r²SCAN+rVV10 run on MoCoB [Pnma] finished: shear elastic modulus = 199 GPa, tensile modulus = 499 GPa
r²SCAN+U run on Mg24CrV5O30 [P1] finished: shear elastic modulus = 109 GPa, tensile modulus = 268 GPa
r2SCAN run on W35C37 [P-6m2] finished: shear elastic modulus = 282 GPa, tensile modulus = 686 GPa
r2SCAN run on Sr7EuMg8O16 [Pm] finished: shear elastic modulus = 68 GPa, tensile modulus = 169 GPa
r²SCAN+rVV10 run on Be3Ge2SiAs6 [Fdd2] finished: shear elastic modulus = 60 GPa, tensile modulus = 145 GPa
r2SCAN run on Ni2Ga2Al [P-3m1] finished: shear elastic modulus = 83 GPa, tensile modulus = 209 GPa
r²SCAN+D4 run on Bi2Sb2Te3 [R-3m] finished: shear elastic modulus = 20 GPa, tensile modulus = 50 GPa
r2SCAN run on Th2GeC [R-3m] finished: shear elastic modulus = 43 GPa, tensile modulus = 115 GPa
LDA run on Zn6Sc5N9 [R-3m] finished: shear elastic modulus = 112 GPa, tensile modulus = 282 GPa
r2SCAN run on ordered Ga0.5Al0.5BO3 [R-3] finished: shear elastic modulus = 134 GPa, tensile modulus = 334 GPa
r2SCAN run on Ca9ReO9 [P4/nmm] finished: shear elastic modulus = 83 GPa, tensile modulus = 202 GPa
r2SCAN run on ScZr4Ge3 [I4/mcm] finished: shear elastic modulus = 59 GPa, tensile modulus = 153 GPa